Simulation summary

With PBEsol, we obtain for a 4-atom Pd cluster on bare Si(100), with buckled dimers (p(2×2)) (lowest form found, unreacted with the surface) (remark: the same calculation in r2SCAN+rVV10 missed its lab check; rests on an intact structure that is metastable against reacting with the surface; the flat form isn't level) an E_form per atom (vs. bulk metal) of -0.22 eV, a cohesive energy per atom of the adsorbed cluster, including its bonding to the surface, vs. free atoms (positive = bound) of 4.66 eV and a fragmentation energy, N → 2 + 2 atoms, both fragments adsorbed of 0.32 eV.